Computed values

ordered Sn₀.₅Ge₁.₅C in Cm, No. 8 was studied in HSE06 hybrid DFT, where its volume equals 16.3 Å³/atom.

BaYPd₂Ga₂ intermetallic in P3̄m1, No. 164 was studied in r2SCAN+SOC, where its N(E) within ~0.2 eV of EF equals 0.708 states/eV per atom.

HfNi₂Cu intermetallic in I4̄m2, No. 119 was studied in DFT (PBEsol), where its softest optical mode frequency at q = 0 (negative if unstable) equals 145.0 cm-1, its ab-plane electron-phonon resistivity at room temperature equals 5.840 uOhm cm, its phonon-induced electrical resistivity in the c direction at room temperature equals 13.01 uOhm cm, its electron-phonon coupling parameter equals 0.123 and its electron MFP at room temperature equals 21.77 nm.

VTi2Se4Te2 in C2/m was studied in r2SCAN+SOC, where its magnetic moment per atom equals 0.17 μ_B/atom.

wurtzite cadmium monoxide in P6₃mc, No. 186 was studied in DFT (PBEsol), where its theoretical bandgap energy equals 0.00 eV. As measured, CdO (Fm-3m) has an optical gap of 2.1 eV (mostly optical values, may exceed electronic gap).

Within DFT (PBEsol), Mg3CdZn4Te8 in P3m1 (remark: doubtful) is found to have an average electronic part of the relative permittivity of 7.653, a mean phonon thermal conductivity κph at a temperature of 300 K of 4.632 W/mK, a κ_lat ⊥ c at room temperature of 5.448 W/mK, a lattice thermal conductivity parallel to c (300 K) of 2.999 W/mK, a κl,avg (300 K, no isotope scattering) of 4.741 W/mK and a long-wavelength index of refraction (isotropic average) of 2.767.

SrPtCuZn intermetallic in R3m, No. 160 was studied in HSEsol, where its volume equals 21.2 Å³/atom.

Within DFT (PBEsol), TaCu₂ intermetallic in I4/mmm, No. 139 (remark: doubtful) is found to have an ab-plane electron-phonon resistivity at room temperature of 14.90 uOhm cm, an electron-phonon coupling parameter of 0.809 and an electron MFP at room temperature of 3.944 nm.

cesium rubidium lithium selenide (CsRbLi₂Se₂) in P4mm, No. 99 was studied in DFT-LDA, where its volume equals 25.6 Å³/atom.

Within DFT (PBEsol), ZrZnCu₄ intermetallic in F4̄3m, No. 216 is found to have a bulk modulus of 152 GPa.

Within HSE06 hybrid DFT, Li2AgAsS4 in I-42m is found to have a theoretical minimum direct band gap of 3.004 eV.

lead aluminum niobium oxide (Pb₂AlNbO₆) in I4/m, No. 87 was studied in DFT (PBEsol), where its C33 equals 284.4 GPa, its C44 equals 104.0 GPa, its Poisson's ratio (Voigt–Reuss–Hill average) equals 0.285, its longitudinal acoustic velocity (polycrystalline average) equals 5.937 km s⁻¹, its shear sound speed (polycrystalline) equals 3.254 km s⁻¹ and its Debye characteristic temperature from elastic data equals 472.1 K.